Computed values

| Compound | System | Theory | Remark | Et − Ev (+1/0), Si0.75Ge0.25 [eV] | Et − Ev (0/-1), Si0.75Ge0.25 [eV] |
|---|---|---|---|---|---|
| V_Si defect in the near-interface region of SiO2-on-Si0.75Ge0.25(110) with Si0.75Ge0.25 pseudomorphically strained to Si | z = 0.8 Å into Si0.75Ge0.25, with z = 0 at interface 1, site surrounded by 1 O and 3 Si nearest neighbours | HISS | one site in one model; includes a wider rearrangement of the stack; a charge may be bound only by the small cell; the same calculation in HSE06 missed its lab check | 0.10 | 0.81 |